Simulation summary

Q: What does LDA give for a 2D sheet of Al6Se5S?
A: The EA is 3.98 eV.

Q: What does PBE give for AlBN2 in Cm (-1% biaxial strain in the (001) plane) (remark: without LO-TO splitting)?
A: The highest phonon wavenumber at q = 0 (without LO–TO splitting) is 1130 cm⁻¹.